DFT results

AuBr$_2$ [#12] by r²SCAN+rVV10 → ρ$_{calc}$ 6.94 g cm⁻³, atomisation energy per atom 2.37 eV atom⁻¹, DOS at E$_F$ 0.21 per eV per atom
Sr$_3$BO$_3$P [#194] by r²SCAN+rVV10 → ρ$_{calc}$ 3.88 g cm⁻³, formation energy ΔE$_{cp}$ relative to the most competing phases -41 meV per atom, atomisation energy per atom 5.64 eV atom⁻¹
Ga$_{16}$Au$_{10}$Na$_5$ [#176] by r2SCAN → ρ$_{calc}$ 9.28 g cm⁻³, formation energy ΔE$_{cp}$ relative to the most competing phases -2 meV per atom, atomisation energy per atom 3.04 eV atom⁻¹, DOS at E$_F$ 0.23 per eV per atom
Nb$_2$NaKO$_6$ [#6] by r2SCAN → ρ$_{calc}$ 4.49 g cm⁻³, formation energy ΔE$_{cp}$ relative to the most competing phases 12 meV per atom, atomisation energy per atom 5.93 eV atom⁻¹; vs observed: K0.5Na0.5NbO3 (alloy, Amm2): density 4.46 g/cm³ (hot-pressed, dense ceramic)
RuMoNb$_6$ [#166] by r²SCAN+rVV10 → ρ$_{calc}$ 9.29 g cm⁻³, formation energy ΔE$_{cp}$ relative to the most competing phases 17 meV per atom, atomisation energy per atom 6.78 eV atom⁻¹, DOS at E$_F$ 0.74 per eV per atom
In$_2$Ni$_2$La [#12] by r2SCAN → ρ$_{calc}$ 7.86 g cm⁻³, formation energy ΔE$_{cp}$ relative to the most competing phases -5 meV per atom, atomisation energy per atom 4.06 eV atom⁻¹, DOS at E$_F$ 0.56 per eV per atom
Sc$_4$N$_3$ [#166] by r2SCAN → ρ$_{calc}$ 3.94 g cm⁻³, formation energy ΔE$_{cp}$ relative to the most competing phases 12 meV per atom, atomisation energy per atom 6.22 eV atom⁻¹, DOS at E$_F$ 0.25 per eV per atom
HfSrSiO$_5$ [#15] by r²SCAN+rVV10 → ρ$_{calc}$ 5.88 g cm⁻³, formation energy ΔE$_{cp}$ relative to the most competing phases 9 meV per atom, atomisation energy per atom 6.97 eV atom⁻¹